Q: What does r2SCAN+rVV10 give for amorphous Si37Ge10Se53 (remark: a learned potential made the glass)?
A: The density is 3.529 g/cm3, the elastic modulus (E) is 26.2 GPa, the ⟨CN⟩ is 2.91, the mean bond length is 2.343 Å and the energy of formation is -0.249 eV/atom.

Task: estimate the r2SCAN+rVV10 result for amorphous Ti63Zn22Nb15 oxide (remark: a learned potential made the glass).
Answer: density 4.369 g/cm3, elastic modulus (E) 106 GPa, mean cation coordination number 5.41, mean bond length 1.959 Å and energy of formation -2.95 eV/atom

Task: estimate the r2SCAN+rVV10 result for amorphous Hf80Ta20 oxide (remark: a learned potential made the glass).
Answer: density 9.014 g/cm3, elastic modulus (E) 133 GPa, mean cation coordination number 6.23, mean bond length 2.077 Å and energy of formation -3.57 eV/atom

Q: What does r2SCAN+rVV10 give for amorphous Zn68In17Si15 oxide (remark: a learned potential made the glass)?
A: The density is 5.271 g/cm3, the elastic modulus (E) is 84.6 GPa, the mean cation coordination number is 4.38, the mean bond length is 1.973 Å and the energy of formation is -1.87 eV/atom.

Q: What does a learned potential give for Ga–Ge–As–Te–Se glass (11 at.% Ga, 11 at.% Ge, 12 at.% As, 31.7 at.% Te and 34.3 at.% Se)?
A: The density is 4.831 g/cm3, the number density is 31.56 atoms/nm³ and the ⟨r⟩ is 2.684.

Q: What does r2SCAN+rVV10 give for GeZrTaBiOx glass (Ge:Zr:Ta:Bi = 64:21:9:6) (remark: a learned potential made the glass)?
A: The density is 4.728 g/cm3, the elastic modulus (E) is 63.6 GPa, the mean cation coordination number is 4.69, the mean bond length is 1.908 Å and the energy of formation is -2.23 eV/atom.

Q: What does r2SCAN+rVV10 give for Si-Hf-Zr-O-N glass (cation ratio Si:Hf:Zr = 41:40:19, N/(N+O) = 0.46) (remark: a learned potential made the glass)?
A: The density is 6.386 g/cm3, the elastic modulus (E) is 144 GPa, the mean cation coordination number is 5.13, the mean bond length is 2.004 Å and the energy of formation is -2.44 eV/atom.

Q: What does a learned potential give for SiYAlOx glass (Si:Y:Al = 43:37:20)?
A: The density is 3.555 g/cm3, the number density is 74.70 atoms/nm³ and the mean cation coordination number is 5.033.

Task: estimate the r2SCAN+rVV10 result for tantalum silicon niobium oxide glass (Si/(Ta+Si+Nb) = 0.16, Nb/(Ta+Si+Nb) = 0.05) (remark: a learned potential made the glass).
Answer: density 6.501 g/cm3, elastic modulus (E) 86.6 GPa, mean cation coordination number 5.37, mean bond length 1.912 Å and energy of formation -2.99 eV/atom

Q: What does r2SCAN+rVV10 give for AlNbHfOx glass (Al:Nb:Hf = 62:28:10) (remark: a learned potential made the glass)?
A: The density is 4.389 g/cm3, the elastic modulus (E) is 123 GPa, the mean cation coordination number is 5.07, the mean bond length is 1.893 Å and the energy of formation is -3.13 eV/atom.

Q: What does r2SCAN+rVV10 give for TaHfOx glass (Ta:Hf = 59:41) (remark: a learned potential made the glass)?
A: The density is 8.137 g/cm3, the elastic modulus (E) is 113 GPa, the mean cation coordination number is 5.94, the mean bond length is 2.025 Å and the energy of formation is -3.28 eV/atom.

Q: What does r2SCAN+rVV10 give for Si-B-O-N glass (cation ratio Si:B = 73:27, N/(N+O) = 0.35) (remark: a learned potential made the glass)?
A: The density is 2.365 g/cm3, the elastic modulus (E) is 94.2 GPa, the mean cation coordination number is 3.68, the mean bond length is 1.616 Å and the energy of formation is -2.10 eV/atom.

Task: estimate the r²SCAN result for non-crystalline Fe–Zr–Si–P (82 at.% Fe, 5 at.% Zr, 8 at.% Si and 5 at.% P) (remark: a learned potential made the glass).
Answer: density 7.204 g/cm3, ⟨CN⟩ 12.5, mean bond length 2.613 Å and energy of formation -0.0522 eV/atom

Task: estimate the r2SCAN+rVV10 result for HfAlSiOx glass (Hf:Al:Si = 61:29:10) (remark: a learned potential made the glass).
Answer: density 7.353 g/cm3, elastic modulus (E) 144 GPa, mean cation coordination number 5.65, mean bond length 2.002 Å and energy of formation -3.51 eV/atom

Q: What does r2SCAN+rVV10 give for Si-Mg-O-N glass (cation ratio Si:Mg = 92:8, N/(N+O) = 0.55) (remark: a learned potential made the glass)?
A: The density is 2.862 g/cm3, the elastic modulus (E) is 174 GPa, the mean cation coordination number is 4.08, the mean bond length is 1.742 Å and the energy of formation is -1.83 eV/atom.

Task: estimate the r2SCAN+rVV10 result for Si-B-O-N glass (cation ratio Si:B = 51:49, N/(N+O) = 0.32) (remark: a learned potential made the glass).
Answer: density 2.284 g/cm3, elastic modulus (E) 92.3 GPa, mean cation coordination number 3.47, mean bond length 1.558 Å and energy of formation -2.12 eV/atom

Task: estimate the r2SCAN+rVV10 result for SnSiWOx glass (Sn:Si:W = 57:29:14) (remark: a learned potential made the glass).
Answer: density 5.111 g/cm3, elastic modulus (E) 81.3 GPa, mean cation coordination number 5.03, mean bond length 1.924 Å and energy of formation -2.11 eV/atom

Q: What does r2SCAN+rVV10 give for AlHfZrLaOx glass (Al:Hf:Zr:La = 75:10:10:5) (remark: a learned potential made the glass)?
A: The density is 4.410 g/cm3, the elastic modulus (E) is 141 GPa, the mean cation coordination number is 5.07, the mean bond length is 1.940 Å and the energy of formation is -3.35 eV/atom.

Task: estimate the a learned potential result for As–Te–Se glass (44 at.% As, 36.4 at.% Te and 19.6 at.% Se).
Answer: density 4.968 g/cm3, number density 31.53 atoms/nm³ and ⟨r⟩ 2.489

Q: What does a learned potential give for As–Sb–Se glass (24 at.% As, 11.5 at.% Sb and 64.5 at.% Se)?
A: The density is 4.548 g/cm3, the number density is 33.03 atoms/nm³ and the ⟨r⟩ is 2.419.

Q: What does r²SCAN give for non-crystalline Fe–Nb–B (60 at.% Fe, 7 at.% Nb and 33 at.% B) (remark: a learned potential made the glass)?
A: The density is 7.177 g/cm3, the ⟨CN⟩ is 11.7, the mean bond length is 2.422 Å and the energy of formation is -0.0523 eV/atom.

Q: What does r2SCAN+rVV10 give for amorphous La68Zr32 oxynitride with 24% N (remark: a learned potential made the glass)?
A: The density is 6.033 g/cm3, the elastic modulus (E) is 86.9 GPa, the mean cation coordination number is 6.10, the mean bond length is 2.377 Å and the energy of formation is -3.15 eV/atom.

Task: estimate the r2SCAN+rVV10 result for amorphous Si82Zn18 oxide (remark: a learned potential made the glass).
Answer: density 2.576 g/cm3, elastic modulus (E) 63.8 GPa, mean cation coordination number 3.98, mean bond length 1.681 Å and energy of formation -2.77 eV/atom

Q: What does r2SCAN+rVV10 give for amorphous Al39Sn32Zn29 oxide (remark: a learned potential made the glass)?
A: The density is 5.059 g/cm3, the elastic modulus (E) is 124 GPa, the mean cation coordination number is 4.88, the mean bond length is 1.951 Å and the energy of formation is -2.27 eV/atom.

Task: estimate the r2SCAN+rVV10 result for amorphous Hf64Al36 oxynitride with 21% N (remark: a learned potential made the glass).
Answer: density 7.884 g/cm3, elastic modulus (E) 158 GPa, mean cation coordination number 5.57, mean bond length 2.032 Å and energy of formation -3.10 eV/atom

Q: What does r2SCAN+rVV10 give for titanium germanium hafnium oxide glass (Ti0.59Ge0.36Hf0.05O2) (remark: a learned potential made the glass)?
A: The density is 4.165 g/cm3, the elastic modulus (E) is 89.6 GPa, the mean cation coordination number is 5.05, the mean bond length is 1.889 Å and the energy of formation is -2.74 eV/atom.

Q: What does a learned potential give for Al-Si-O-N glass (cation ratio Al:Si = 56:44, N/(N+O) = 0.1)?
A: The density is 2.673 g/cm3, the number density is 79.60 atoms/nm³ and the mean cation coordination number is 4.195.

Task: estimate the r2SCAN+rVV10 result for amorphous Si14Te53Se33 (remark: a learned potential made the glass).
Answer: density 4.697 g/cm3, elastic modulus (E) 15.3 GPa, ⟨CN⟩ 2.37, mean bond length 2.546 Å and energy of formation -0.0844 eV/atom

Q: What does r2SCAN+rVV10 give for TaSiTeOx glass (Ta:Si:Te = 54:10:36) (remark: a learned potential made the glass)?
A: The density is 6.322 g/cm3, the elastic modulus (E) is 69.8 GPa, the mean cation coordination number is 4.86, the mean bond length is 1.923 Å and the energy of formation is -2.39 eV/atom.

Task: estimate the r²SCAN result for non-crystalline MoTa (atomic ratio Mo:Ta = 50:50) (remark: a learned potential made the glass).
Answer: density 13.24 g/cm3, ⟨CN⟩ 12.9, mean bond length 2.950 Å and energy of formation 0.187 eV/atom

Task: estimate the r²SCAN result for non-crystalline Mo–Ta–Zr (57 at.% Mo, 25 at.% Ta and 18 at.% Zr) (remark: a learned potential made the glass).
Answer: density 10.80 g/cm3, ⟨CN⟩ 12.8, mean bond length 2.972 Å and energy of formation 0.199 eV/atom

Task: estimate the r2SCAN+rVV10 result for Al-B-Si-O-N glass (cation ratio Al:B:Si = 43:30:27, N/(N+O) = 0.05) (remark: a learned potential made the glass).
Answer: density 2.498 g/cm3, elastic modulus (E) 81.6 GPa, mean cation coordination number 3.87, mean bond length 1.656 Å and energy of formation -2.80 eV/atom